Calculated properties

crystal	symmetry	functional	result
orthorhombic CaY2Pt	Cmcm	r2SCAN	(ρλ)_max (worst transport axis) 34.9 ×10⁻¹⁶ Ω m²; charge-current spin polarization P_j -9 %
orthorhombic TaAlSi	Fdd2	r2SCAN	(ρλ)_max (worst transport axis) 17.2 ×10⁻¹⁶ Ω m²
monoclinic La2Ni3Zn2	C2/m	r2SCAN	(ρλ)_max (worst transport axis) 23.1 ×10⁻¹⁶ Ω m²
monoclinic InGa2SnS6	C2/c	r2SCAN	(ρλ)_max (worst transport axis) 336 ×10⁻¹⁶ Ω m²
Mg2Pd3P2	C2/m	r2SCAN	(ρλ)_max (worst transport axis) 26.8 ×10⁻¹⁶ Ω m²
La6Sb3P2Se	C2/m	r2SCAN+rVV10	(ρλ)_max (worst transport axis) 50.9 ×10⁻¹⁶ Ω m²
La2Pd2Pt5Sb	P4/mbm	r2SCAN	(ρλ)_max (worst transport axis) 40.5 ×10⁻¹⁶ Ω m²
monoclinic Sr3Cu4Zn7	C2/m	r2SCAN	(ρλ)_max (worst transport axis) 20.2 ×10⁻¹⁶ Ω m²
tetragonal Co4Ni4Rh	I4/mmm	r2SCAN	(ρλ)_max (worst transport axis) 7.93 ×10⁻¹⁶ Ω m²; charge-current spin polarization P_j 60 %
orthorhombic Co5Ga3	Cmmm	r2SCAN	(ρλ)_max (worst transport axis) 17.2 ×10⁻¹⁶ Ω m²; charge-current spin polarization P_j 97 %
Y2Pt4CuAl3	P-4m2	r2SCAN	(ρλ)_max (worst transport axis) 34.1 ×10⁻¹⁶ Ω m²
Y2Rh2In	C2/c	r2SCAN	(ρλ)_max (worst transport axis) 33.9 ×10⁻¹⁶ Ω m²
tetragonal TiNi2Zn	P4/mmm	r2SCAN	(ρλ)_max (worst transport axis) 9.40 ×10⁻¹⁶ Ω m²
tetragonal SrSc2In9	P4/mmm	r2SCAN	(ρλ)_max (worst transport axis) 14.3 ×10⁻¹⁶ Ω m²
tetragonal LaMgSn	P4/nmm	r2SCAN	(ρλ)_max (worst transport axis) 53.8 ×10⁻¹⁶ Ω m²; charge-current spin polarization P_j 40 %
monoclinic La6InSe5	C2/m	r2SCAN+rVV10	(ρλ)_max (worst transport axis) 26.4 ×10⁻¹⁶ Ω m²
tetragonal Sc5Ni4Cu	P4/mmm	r2SCAN	(ρλ)_max (worst transport axis) 11.0 ×10⁻¹⁶ Ω m²
HfZr3C2S2	P3m1	r2SCAN	(ρλ)_max (worst transport axis) 50.5 ×10⁻¹⁶ Ω m²
Sr2Pd6InSb	C2/m	r2SCAN	(ρλ)_max (worst transport axis) 31.1 ×10⁻¹⁶ Ω m²
rhombohedral Fe3Co5	R-3m	r2SCAN	(ρλ)_max (worst transport axis) 8.15 ×10⁻¹⁶ Ω m²; charge-current spin polarization P_j 74 %
rhombohedral Sc4MgRu2Ga	R-3m	r2SCAN	(ρλ)_max (worst transport axis) 25.3 ×10⁻¹⁶ Ω m²
monoclinic LaY2	C2/m	r2SCAN	(ρλ)_max (worst transport axis) 45.0 ×10⁻¹⁶ Ω m²
Ca2Rh2Zn15	R-3m	r2SCAN	(ρλ)_max (worst transport axis) 18.7 ×10⁻¹⁶ Ω m²
orthorhombic YSc5Al6	Immm	r2SCAN	(ρλ)_max (worst transport axis) 25.5 ×10⁻¹⁶ Ω m²
tetragonal La4Cu2O	I4/mmm	r2SCAN	(ρλ)_max (worst transport axis) 64.9 ×10⁻¹⁶ Ω m²
Rh2Ir3S8	C2/m	r2SCAN	(ρλ)_max (worst transport axis) 61.2 ×10⁻¹⁶ Ω m²
orthorhombic La12InGe5	Immm	r2SCAN	(ρλ)_max (worst transport axis) 67.0 ×10⁻¹⁶ Ω m²
rhombohedral SrIr3Ge7	R-3c	r2SCAN	(ρλ)_max (worst transport axis) 54.7 ×10⁻¹⁶ Ω m²
monoclinic TlV2Cl8	C2/m	r2SCAN+U+rVV10	(ρλ)_max (worst transport axis) 709 ×10⁻¹⁶ Ω m²; charge-current spin polarization P_j 100 %
Zr2Ni2Bi	P4/mbm	r2SCAN	(ρλ)_max (worst transport axis) 35.7 ×10⁻¹⁶ Ω m²
LaYAl	P-6m2	r2SCAN	(ρλ)_max (worst transport axis) 38.9 ×10⁻¹⁶ Ω m²
V11Ir	Immm	r2SCAN	(ρλ)_max (worst transport axis) 7.37 ×10⁻¹⁶ Ω m²